Calculated properties

We ran PBEsol on HSE06 geometries on an O_i-Al_La pair in hexagonal lanthanum sesquioxide (charge +1, spin 1/2, about C1 symmetry, nucleus: Al with 4 O at 1.80 to 1.84 Å, part of the defect, 2.33 Å from the atom with the most spin) (remark: the isotropic part lacks core polarization) and found that its isotropic ²⁷Al hyperfine coupling a is -9.37 MHz and its axial ²⁷Al hyperfine coupling b (A∥ = a + 2b) is 0.49 MHz.

When gaseous GaMe2(hmds) (name: (bis(trimethylsilyl)amido)dimethylgallium) is calculated with binary-encounter-Bethe (BEB) theory on G0W0 levels//ωB97X-D3(BJ) (remark: not checked against measurements), the electron energy at the peak of the ionization cross section is 70 eV.

We ran rev-vdW-DF2 on the reaction RhCp(CO)2* → Rh(CO)2* + (Cp)* on Rh(111) precovered with 5.7 CO per nm² (1.57 nm² cell) (remark: DFT didn't follow the whole path) and found that its Rh-C distance in the transition state (breaking bond) is 2.17 Å, its magnitude of the transition state's imaginary frequency (rigid slab) is 108 cm-1, its net Bader charge on the adsorbate in the transition state is 0.13 e and its zero-point correction to the forward barrier is -0.09 eV.

We ran HSE06 (relaxed in HSE06) on N on O's site in amorphous Ga-Zn oxide (Ga:Zn = 2:1) (at an O site originally bonded to Ga at 1.82 Å, Ga at 1.95 Å, Zn at 1.98 Å) (remark: a learned potential made the glass; not checked against measurements, and a related check on crystals missed; one site in one model) and found that its reaction energy of filling the O vacancy (negative if favourable) (from ½N2, charge 0 when empty and -1 when filled, Fermi level at the conduction band minimum) is -0.23 eV and its reaction energy of filling the O vacancy (negative if favourable) (from ½N2, charge +2 when empty and -1 when filled, Fermi level at the conduction band minimum) is -1.14 eV.

We ran r2SCAN+rVV10 on a shorted capacitor of wurtzite AlN (0001) between Ru(0001) electrodes (8 cation planes thick, hcp Ru strained to fit the film, abrupt single-domain model, with 2/3 N added for each outermost cation at its top interface, polarized away from the top interface, at the interface that the polarization points away from) (remark: not checked against measurements) and found that its areal density of N-N bonds is 8.0 per nm², its shortest length of N-N bonds is 1.42 Å and its mean length of N-N bonds is 1.44 Å.

When Re_Zn in orthorhombic ordered Mg0.5Zn0.5O (Pmc2_1, #26) (atomically ordered alloy) is calculated with HSE06 (remark: a charge may not be stable), the highest stable charge is 4 e.

When a surface Ge atom (bonded to 3 Ge, and to O of the adsorbate; 0.4 Å below the adsorbate-free surface's top heavy atom) beside the adsorbed product of the step H2O → OH* + H* (H2O dissociates at a bond to H) on pristine p(2×2)-reconstructed Ge(100) with buckled dimers (adsorption density 0.78 nm⁻²) is calculated with HSE06 ΔSCF on r2SCAN+rVV10 geometries (remark: a 3p hole stands in for the 3d one; the product may have lower forms), the core-level Ge 3d5/2 binding energy (from the vacuum level of the adsorbate-free surface, calibrated to one measured line) is 34.43 eV and the core-level Ge 3d5/2 binding-energy shift (relative to the substrate's own line) is 0.61 eV.

We ran optB86b-vdW on a parallel bilayer of H-WTe2 on PtS2 in AbC BcB stacking (bottom-up stacking notation, uppercase anions, strained into a commensurate 1×1 cell) (remark: not checked against measurements) and found that its valence band maximum relative to the vacuum above is -4.898 eV and its conduction band minimum relative to the vacuum above is -4.386 eV.

We ran r²SCAN on Cl substituting for Sc at the coincidence interface of Al3Sc(111) with N-terminated wurtzite AlN(000-1) (one solute atom per 1.16 nm², matched at 4:13 surface cells, rotated by 13.9°, AlN strained by 3.2% and 3.2%) (remark: not checked against measurements; an idealized interface, with no sites tried inside the AlN; a lower, rearranged form isn't counted; the conductor would break within itself first; the fracture surfaces are metastable) and found that its free-surface segregation energy from a substitutional site in bulk Al3Sc (negative if bound) (solute on the Al3Sc fracture surface) is -4.38 eV.

When an O atom (bonded to 1 Ga and 2 Zn; 3.37 Å from the defect) at interstitial H (charge -1; as a hydroxyl; nearest metals Ga at 2.5 Å, Zn at 2.5 Å, In at 3.0 Å, In at 3.0 Å and Ga at 3.0 Å) in amorphous In-Ga-Zn oxide (In:Ga:Zn = 1:3:6) is calculated with HSE06 on r2SCAN geometries (remark: such values missed their lab check; a learned potential made the glass; it may ionize in a larger cell; metals trap two of the electrons, and in HSE06 such forms are almost never as stable as charge +1), the quadrupole coupling C_Q of ¹⁷O is 4.67 MHz.

When Si on Se's site in Ge4Se3S (P-1) (an ordered alloy, on the 2i site with 3 Ge neighbours at a mean 2.57 Å) is calculated with HSE06 (remark: a further charge may be stable), the lowest stable charge is -2 e.

We ran HSE06 on Zr_i in m-zirconium(IV) oxide (net magnetization 1 μB (q = +1), 0 μB (q = 0)) and found that its transition level above valence band (+1/0) is 4.55 eV and its transition level below conduction band (+1/0) is 0.74 eV.

We ran PBEsol on the band of the antisymmetric N-H stretch of NH2 bonded to Hf (one mode per cell) at the reacting site before the step N-HfCl2(NH2)* + NH3 → N-HfCl(NH2)2* + HCl (earlier: HfCl4 binds at N-H and loses Cl as HCl, then NH3 replaces the grafted group's Cl with NH2, releasing HCl) on β-Si3N4(0001) with 6.0 NH2 and 6.0 NH per nm² (1.5 nm² cell) (remark: such values missed their lab check in r2SCAN+rVV10) and found that its harmonic wavenumber is 3442 cm-1.

We ran RPBE on r2SCAN geometries on Mg substituting for Hf in amorphous Hf41Si11N48 (sample mean, one value per site) (remark: not checked against measurements; a learned potential made the glass; sites were chosen for an easy hop of the host's atom) and found that its binding energy to a neighbouring Hf vacancy (positive if they attract) is -0.34 eV, its barrier to hop into a neighbouring Hf vacancy is 0.47 eV and its activation energy of the vacancy hop relative to Hf's own (barrier difference less binding) is -1.01 eV.

When Pb adatom on free-standing O-doped 1H-MoSe2 monolayer (one upper-face Se replaced by O) is calculated with rev-vdW-DF2 on r2SCAN+rVV10 geometries (remark: the same calculation in r2SCAN+rVV10 missed its lab check), the binding energy (at its deepest site, against the free atom, positive if bound) is 1.39 eV, the energy relative to the free atom (at the transition state for passing through) is 3.72 eV, the energy relative to an adatom on the pristine sheet (at its deepest site) is -0.32 eV and the energy relative to an adatom on the pristine sheet (at the transition state for passing through) is 4.80 eV.

When gaseous Se(SiH3)2 (name: bis(silyl)selenium) is calculated with binary-encounter-Bethe (BEB) theory on G0W0 levels//ωB97X-D3(BJ) (remark: not checked against measurements), the electron-impact ionization rate coefficient (Maxwellian electrons, kT = 2 eV) is 4.9e-16 m³/s, the electron-impact ionization rate coefficient (Maxwellian electrons, kT = 3 eV) is 3.8e-15 m³/s, the electron-impact ionization rate coefficient (Maxwellian electrons, kT = 5 eV) is 2.4e-14 m³/s and the electron-impact ionization rate coefficient (Maxwellian electrons, kT = 10 eV) is 1.1e-13 m³/s.

We ran LAK on r2SCAN geometries on rutile-phase GeO2 (space group P42/mnm) with 2.08% of the Ge atoms replaced by W (7.5×10²⁰ cm⁻³) (periodic charge-neutral dopants, lattice of the undoped crystal from r2SCAN, site point group mmm, no spin-orbit coupling) (remark: not checked against measurements; another form is close in energy, and other methods may prefer it) and found that its share of the conduction band edge on W is 0.3 % and its spin splitting of the conduction band edge (minority minus majority) is 0.010 eV.

We ran r²SCAN on Nb_Si at the C-core 90° Shockley partial in the basal plane of hexagonal carborundum (P6_3mc, #186) (4H polytype, Burgers vector 1/3⟨1-100⟩, line along ⟨11-20⟩, glide plane (0001), core structure: glide set, with the single-period reconstruction, one defect per 12.3 Å of line) (remark: this method missed its lab check in Si) and found that its binding energy to the dislocation (positive if they attract, Fermi level 0.51 eV above the valence band) is 1.46 eV and its binding energy to the dislocation (positive if they attract, Fermi level 2.07 eV above the valence band) is 3.09 eV.

When H diffusion along the Σ3 (110) twist grain boundary in bcc Mo is calculated with PBEsol (remark: the same calculation in r2SCAN missed its lab check), the activation energy including any defect formation (along [1-12]) is 0.47 eV, the activation energy including any defect formation (along [1-1-1]) is 0.47 eV, the activation energy in the easiest direction minus the bulk's is 0.30 eV and the activation energy in the easiest direction minus the bulk's, plus the segregation energy is -0.28 eV.

When a Li_Al-Hf_Al pair in aluminium nitride (most favourable atomic arrangement for each defect charge) is calculated with DD-r2SCAN (remark: not checked against measurements), the transition level above valence band (0/-1) is 1.83 eV, the pressure coefficient of the transition level's height above the valence band (0/-1) is -4 meV/GPa and the pressure coefficient of the transition level's depth below the conduction band (0/-1) is 48 meV/GPa.

When a Li_i-Ca_Hf pair in m-hafnium(IV) oxide (charge 0, spin 1/2, about C1 symmetry, nucleus: Hf with 7 O at 2.07 to 2.17 Å, 2.07 Å from the atom with the most spin) is calculated with r2SCAN on HSE06 geometries (remark: this charge is never the stable one), the net spin on the atom (in its Voronoi cell) is -0.016 electrons.

When interstitial S diffusion in cubic elemental tantalum (Im-3m, #229) (exposed to S2 at 1 bar, extrapolated from infinite dilution, ignoring compound formation) is calculated with RPBE + harmonic transition-state theory on rescaled r2SCAN geometries and vibrations (remark: not checked against measurements; beyond the dilute limit, so only a formal value), the log10 of the permeability in atoms/(m s) (100 °C) is 8.1 and the log10 of the permeability in atoms/(m s) (400 °C) is 12.2.

When Ni at the coincidence-site interface formed by Ru(0001) and 3C-SiC(111) with Si termination (Γ = 1/0.76 atoms/nm², 4:3 interface supercell, twisted by 30°, SiC lattice strained 1.4% and 1.4%) is calculated with PBEsol (remark: not checked against measurements; an idealized interface, with no sites tried inside the SiC), the segregation energy from a substitutional site in bulk Ru (negative if bound) (most stable site) is -0.60 eV.

We ran rev-vdW-DF2 on CH2OH adsorbed on Ru(0001) already carrying 5.9 O adatoms per square nanometre (1.02 nm² surface supercell) and found that its shortest bond from adsorbate C to surface Ru is 2.13 Å, its shortest bond from adsorbate O to surface Ru is 2.20 Å, its C-H bond length within the adsorbate is 1.10 Å, its C-O bond length within the adsorbate is 1.48 Å and its O-H bond length within the adsorbate is 0.98 Å.

When Y migration by the vacancy mechanism in HfB2 (P6/mmm) (on Hf's site, paired with a vacancy of Hf) is calculated with r²SCAN, the Bader charge of Y (in the lowest state) is 1.53 e, the magnetic moment of Y (in the lowest state) is 0 μB, the relaxation volume (in the lowest state) is 2.6 Å³, the shortest Y-B distance (in the lowest state) is 2.54 Å and the shortest Y-Hf distance (in the lowest state) is 3.14 Å.

When AlHCl* dissociation to AlH* + Cl* on the RuAl(110) surface exposing both Al and Ru is calculated with harmonic transition-state theory on optB88-vdW//rev-vdW-DF2 (remark: the same calculation in rev-vdW-DF2 missed its lab check on barriers), the log10 of the forward rate constant in s⁻¹ (200 °C) is 4.0, the log10 of the forward rate constant in s⁻¹ (300 °C) is 5.5, the log10 of the forward rate constant in s⁻¹ (400 °C) is 6.5 and the log10 of the backward rate constant in s⁻¹ (300 °C, per site at unit coverages) is 11.8.

We ran LAK on r2SCAN geometries on an O atom (bonded to 1 In, 1 Ga and 1 Zn; 3.27 Å from the defect) at an O vacancy (charge +2; the missing O was bonded to 2 Ga and 2 Zn; nearest metals Ga at 2.1 Å, Zn at 2.2 Å, Zn at 2.5 Å, Ga at 2.6 Å and Ga at 3.4 Å) in amorphous 1:2:1 indium-gallium-zinc oxide (remark: such values missed their lab check; a learned potential made the glass) and found that its quadrupole coupling C_Q of ¹⁷O is 2.45 MHz.

When wurtzite AlN with 4.17% Be and 4.17% Si on the cation sublattice (0 GPa, one Al44Be2Si2N48 quasirandom supercell, spatially uniform +P to −P switching through P6_3/mmc) is calculated with HSE06 on r2SCAN+rVV10 geometries, the computed band gap (at the transition state) is 4.61 eV.

We ran r²SCAN on a freestanding (100) thin film (t = 0.18 nm) of cubic trimolybdenum silicide (Pm-3n, #223) (1-layer slab, Mo/Si termination on both surfaces, 300 K, transport along the lower-conductance in-plane ⟨100⟩ direction) (remark: not checked against measurements; partly reconstructed from the ideal cut; magnetic here, unlike the bulk, perhaps spuriously; functionals differ widely on its moments) and found that its ballistic conductance per width (Fermi level shifted by -0.2 eV) is 0.824 G₀/nm, its ballistic conductance per width (Fermi level shifted by -0.1 eV) is 0.247 G₀/nm, its ballistic conductance per width (Fermi level shifted by +0.1 eV) is 0.247 G₀/nm and its ballistic conductance per width (Fermi level shifted by +0.2 eV) is 0.880 G₀/nm.

When SiCl3F adsorbed on Si/Ti-terminated C54-TiSi2(131) (axes a < b < c) is calculated with rev-vdW-DF2 (remark: this method missed its lab check), the adsorption energy (negative if bound) is -0.76 eV and the formation energy (against HF(g), SiH4(g), HCl(g) and H2(g)) is -4.39 eV.

We ran r2SCAN+rVV10//rev-vdW-DF2 on Al(C2H5)2I/θ-CuAl2(001) (Al-terminated) (remark: the same calculation in rev-vdW-DF2 missed its lab check on binding energies) and found that its harmonic free energy of adsorption at 10 Pa (300 °C) is -0.04 eV and its harmonic free energy of adsorption at 10 Pa (400 °C) is 0.22 eV.

We ran ωB97M-V/SMD//B3LYP-D4 on the first transition state in the aqueous cleavage of the Si-C bond of Si(OH)3-CH2SiH3 (a cluster model of SiC or SiCO) by HF (6 further explicit waters, etchant at 1 mol/L, dissociative path; at this point: H transfer) and found that its Si-C Wiberg bond order (bond to the leaving group) is 0.51, its intrinsic atomic orbital charge on the central Si is 1.90 e and its intrinsic atomic orbital charge on the leaving C is -1.13 e.